Crystal & System & Theory & Remark & Elastic constant C44 [GPa] & Elastic constant C55 [GPa] & Elastic constant C66 [GPa] \\
\hline
barium-doped Hf0.75Zr0.25O2 in the polar Pca2_1 phase, Ba on 3.12% of cation sites with compensating V_O on 1.56% of O sites & cell and ions relaxed to zero stress, single Hf23Zr8BaO63 SQS cell, single-domain state, 1 along the long axis, 3 along P measured from the fluorite phase & r2SCAN+rVV10 & not checked against measurements & 92 & 90 & 124 \\